DFT results

crystal & symmetry & observed & functional & remark & energy of formation [eV/atom] \\
\hline
α-iron tetraphosphide & - & - & rev-vdW-DF2 & - & -0.43 \\
CaFe4Sb12 & Im-3 & - & HSE06, corrected for spin-orbit coupling & - & -0.04 \\
alpha-arsenic(III) telluride & - & formation enthalpy = -9 kcal/mol (298 K) & revPBE & it relaxed far from the starting structure & -0.01 \\
PrScO3 & Pnma & - & rVV10 & - & -3.69 \\
cubic thallium manganese trichloride & - & - & LDA & - & -1.06 \\
A15 Mo3Al & Pm-3n & - & MACE-MPA-0 (a learned potential that was trained on PBE), at its own relaxed structure and not DFT's & - & -0.24 \\
Rb2CO3 & P21/c & formation enthalpy = -269.6 kcal/mol (298 K) & GGA-PBEsol & - & -1.81 \\
chalcopyrite lithium indium ditelluride & I-42d, #122 & - & PBE0 & - & -0.79 \\
cubic cobalt diselenide & Pa-3, #205 & formation enthalpy = -92.5 kJ/mol (298.15 K, from cell measurements at 343 to 431 K, electrochemical cell) & B3LYP & - & -0.32 \\
rocksalt silver(I) bromide & - & formation enthalpy = -100.37 kJ/mol (298 K) & BEEF-vdW & - & -0.39 \\
beta-lead(IV) oxide & - & formation enthalpy = -66.12 kcal/mol (β, 298 K) & vdW-DF-cx & - & -0.88 \\
LiNb3O8 (lithium triniobate) & P2_1/c, #14 & - & GGA-PBE & - & -2.63 \\